Calculated properties

crystal & case & functional & remark & result \\
\hline
clean Rh(111) & band of the Mo-F stretch of F bonded to Mo (one mode per cell) at the reacting site after the step MoF6 → MoF5* + F*, cell area 1.0 nm² & rev-vdW-DF2 & such values missed their lab check in r2SCAN+rVV10; the product may have lower forms & harmonic wavenumber 654 cm-1 \\
free-standing (001) slab of tetragonal (P42/nmc) Hf$_{0.5}$Zr$_{0.5}$O$_{2}$ with 8 cation layers & 3.6 × 3.6 × 5.2 Å cell setting, Hf/Zr ordered in alternate layers, 2 O removed per 26 Å² of each surface and 2 F added per atom removed & one-shot HSE06 on r²SCAN+rVV10 orbitals and geometries & not checked against measurements; it may have no barrier to the lower form; only metastable; the k-mesh can miss a band edge & ionisation energy (face with the higher vacuum level) 9.22 eV; ionisation energy (face with the lower vacuum level) 9.18 eV; electron affinity (face with the higher vacuum level) 3.45 eV; electron affinity (face with the lower vacuum level) 3.41 eV \\
amorphous Ga-Zn oxide (Ga:Zn = 1:2) & Zn atom (bonded to 4 O; 3.74 Å from the defect) at an O vacancy (charge 0; the missing O was bonded to 1 Ga and 2 Zn; nearest metals Ga at 1.5 Å, Zn at 1.5 Å, Zn at 2.1 Å, Ga at 3.2 Å and Zn at 3.4 Å) & HSE06 on r²SCAN geometries & such values missed their lab check; a learned potential made the glass & quadrupole coupling C_Q of ⁶⁷Zn 29.1 MHz \\
amorphous In-Zn-O with In:Zn = 5:1 & O atom (of a hydroxyl; neighbours In at 2.24 Å (which has 6 O), In at 2.27 Å (6 O), In at 2.33 Å (6 O); H at 1.007 Å; 1.01 Å from the defect) at interstitial H (charge +1; as a hydroxyl; nearest metals Zn at 2.2 Å, In at 2.5 Å, In at 2.5 Å, Zn at 2.7 Å and In at 2.8 Å) & r²SCAN with a full core hole & such values missed their lab check; a learned potential made the glass & shift of the onset of the O K-edge absorption (relative to the same atom without the defect) 1.93 eV; shift of the centroid of the O K-edge absorption (relative to the same atom without the defect) 1.42 eV \\
argutite (GeO$_{2}$) & $\mathrm{Si_{Ge}}$-$\mathrm{Vac_{Ge}}$ complex, charge -2, spin 1, about C1 symmetry, nucleus: O with 1 Si at 1.80 Å and 2 Ge at 1.90 to 1.96 Å, 6.33 Å from the atom with the most spin & HSE06 & - & isotropic ¹⁷O hyperfine coupling a -13.8 MHz; axial ¹⁷O hyperfine coupling b (A∥ = a + 2b) -10.0 MHz; quadrupole coupling eQVzz/h of ¹⁷O 6.10 MHz; field-gradient asymmetry η 0.07; net spin on the atom (in its Voronoi cell) 0.109 electrons; net s spin on the atom (in its PAW sphere) 0.004 electrons \\
amorphous oxide with a metal composition of In:Ga:Zn = 5:1:3 & O atom (neighbours Zn at 1.87 Å (which has 4 O), In at 2.08 Å (5 O), In at 2.12 Å (5 O); 2.62 Å from the defect) at an O vacancy holding one H (charge -1; as H on metal; the missing O was bonded to 3 In and 1 Zn; nearest metals In at 2.0 Å, In at 2.0 Å, Zn at 2.3 Å, In at 2.5 Å and In at 3.7 Å) & r2SCAN & not checked against measurements; a learned potential made the glass; it may ionize in a larger cell; metals trap two of the electrons, and in HSE06 such forms are almost never as stable as charge +1; without the cell's charged background, about 0.2 eV higher per unit of positive charge; with the core hole its sign may differ & initial-state O 1s binding-energy shift (relative to its element's mean in the defect-free film) -0.56 eV; initial-state O 1s binding-energy shift (relative to the same atom without the defect) -0.49 eV \\
a-SiO$_{2}$ on a-InGaZnO$_{4}$ (model 2) & O atom (bonded to 1 Zn at 2.03 Å and 2 In at 2.09 to 2.10 Å; 2.6 Å from the defect's centre; 3.1 Å into the amorphous InGaZnO4 from the interface) at a Ga vacancy with added H (charge 0; 1.3 Å into the amorphous InGaZnO4 from the interface) in a stack & PBEsol ΔSCF on HSE06 geometries & atoms' shifts narrowly missed their lab check; one small model of the interface; includes a wider rearrangement of the stack; atoms move off their sites & core-level O 1s binding-energy shift (relative to the mean line inside the amorphous InGaZnO4 without the defect) -0.64 eV; initial-state part of the O 1s shift (relative to the mean line inside the amorphous InGaZnO4 without the defect) -0.41 eV; final-state (screening) part of the O 1s shift (relative to the mean line inside the amorphous InGaZnO4 without the defect) -0.23 eV \\
AlN & $\mathrm{Cr_{Al}}$ center, overall spin moment 1 μB when the defect charge is +2, 2 μB when it is +1 & r2SCAN & this method missed its lab check & transition level above valence band (+2/+1) 0.01 eV; transition level below conduction band (+2/+1) 4.90 eV \\
α-cristobalite SiO2(101) with 4.9 single silanols per nm² & reaction O-GeMe3* + H → O-GeMe2* + CH4 (ligand's removal by a hydrogen atom; following O-H* + GeMe4 → O-GeMe3* + CH4; the grafted Ge is bonded to one O of the surface), 1.63 nm² cell & HSE06-D3(BJ)//r²SCAN+rVV10 with a CCSD(T) cluster correction & not checked against measurements & adsorption energy before reaction (negative if bound) 0.00 eV; reaction energy (from the separated reactants to the separated products) -1.04 eV; reaction energy (from the separated reactants to the adsorbed products, before desorption) -1.22 eV; desorption energy of the gaseous product 0.18 eV \\
amorphous Si$_{3}$N$_{4}$ with surface concentrations [F] = 4.3 nm⁻² and [NH] = 4.3 nm⁻² & etch step (*N)2(*NH)SiF + HF(g) + HF(g) → (*N)(*NH)SiF2 + *NH + HF(g) (HF breaking the Si-N back bond (to *N), with a second HF as the proton's relay), Si site with initial bond lengths Si-F 1.59 Å and Si-N 1.69, 1.80, 1.84 Å, breaking the 1.80 Å bond, 1.16 nm² cell & r²SCAN+rVV10 & one patch of a glass that a learned potential made; one site of one small amorphous model; the surface is metastable, as it has a lower form & zero-point correction to the activation barrier (from the adsorbed state) -0.05 eV; zero-point correction to the transition-state energy (relative to the separated reactants) 0.10 eV; zero-point correction to the co-adsorption energy of both molecules before reaction 0.15 eV \\
clean m-HfO$_{2}$(-111) & reaction AlMe2Cl → AlMeCl* + Me* (dissociative adsorption), 1.31 nm² supercell & HSE06-D3(BJ)//r²SCAN+rVV10 & - & calculated gap of the thin slab with its surface states (before the step) 5.62 eV; highest occupied level of the slab (before the step, relative to vacuum) -7.55 eV; lowest unoccupied level of the slab (before the step, relative to vacuum) -1.94 eV \\
F interstitial in amorphous In-Ga-Zn-O (In:Ga:Zn = 1:2:1) & mean over 3 sites with 1 In + 1 Ga + 1 Zn around the defect's anion & HSE06 & a learned potential made the glass; not checked against measurements; a lower hop is often missed; one hop doesn't show how mobile it is & lowest single-hop barrier (charge -1, F moves to another place) 0.95 eV \\
amorphous Al2O3 with 7.2 OH per nm² & O atom (bonded to C and Si; accepting an H bond from N, accepting an H bond from O) of intact adsorbed (3-aminopropyl)triethoxysilane, coverage 0.45 per nm² & HSE06 ΔSCF on r²SCAN+rVV10 geometries & not checked against measurements; one small patch, and a learned potential made the glass; the surface is metastable, as it has a lower form & core-level O 1s binding-energy shift (relative to O bonded to C and Si in gaseous APTES) 0.36 eV \\
amorphous oxide with a metal composition of In:Ga:Zn = 10:1:1 & In atom (bonded to 6 O; 3.68 Å from the defect) at an O vacancy holding one H (charge +1; as H on metal; the missing O was bonded to 1 In, 1 Ga and 1 Zn; nearest metals Ga at 1.8 Å, Zn at 2.0 Å, In at 2.2 Å, In at 3.3 Å and In at 3.7 Å) & r2SCAN & such values missed their lab check, which had only other elements; a learned potential made the glass; the structure isn't a minimum in HSE06 & quadrupole coupling C_Q of ¹¹⁵In 271 MHz; field-gradient asymmetry η 0.38 \\
Ge & $\mathrm{F_{i}}$-$\mathrm{O_{i}}$ complex, at the measured lattice, charge -1, Cs symmetry, local vibrational mode: the 2nd highest of 2 & PBEsol & the cell may be too small & harmonic wavenumber (64-site cell, one k-point) 453 cm-1 \\
amorphous Ga-Zn oxide (Ga:Zn = 5:1) & Zn atom (neighbours O at 1.89, 1.95, 2.03 and 2.08 Å; nearest metal Ga at 2.99 Å; 3.84 Å from the defect) at interstitial H (charge +1; as a hydroxyl; nearest metals Ga at 2.3 Å, Zn at 2.3 Å, Ga at 2.7 Å, Ga at 3.0 Å and Ga at 3.6 Å) & r²SCAN ΔSCF & not checked against measurements; a learned potential made the glass; without the cell's charged background, about 0.2 eV higher per unit of positive charge & core-level Zn 2p binding-energy shift (relative to its element's mean in the defect-free film) -0.05 eV \\